reaction Ru(acac)2(CO)2* → Ru(acac)(CO)2* + acac* on Ru(10-11), acac: acetylacetonate by optB88-vdW//rev-vdW-DF2 (remark: the same calculation in rev-vdW-DF2 missed its lab check) => activation barrier from the adsorbed reactant 0.15 eV, energy of the transition state relative to the gas-phase reactant -4.14 eV